DFT results

At the r2SCAN+rVV10 level, a Te substitutional on Br (Te_Br) in Br₄CuGa (I-4, #82) (1 out of 20) (remark: doubtful: it includes the strain energy of another functional's geometry) shows a substitution energy E_sub of 1.82 eV. At the DFT-HSE06 level, a (010) film of HfAuN (about 10 Å thick (on the ordered crystal's own axes), with Cu for the outermost Au) shows a vacuum work function of 3.28 eV.